Simulation summary

When the (100) surface of Rh2O3(II)-type Fe2O3 (space group Pbcn, no. 60) (slab thickness = 13.8 Å) is calculated with DFT-HSE06 (remark: doubtful: it includes the strain energy of another functional's geometry), the surface energy is 1.08 J/m2. In experiments on Fe2O3 (R-3c), the mean surface energy is 1.357 J/m².

When the (010) surface of orthorhombic Se (space group Cmcm, no. 63) (slab thickness = 7.8 Å) is calculated with DFT-HSE06 (remark: doubtful: it includes the strain energy of another functional's geometry), the surface energy is 0.18 J/m2. Experiment gives Se (P3121) a mean surface energy of 0.291 J/m² (sessile drop).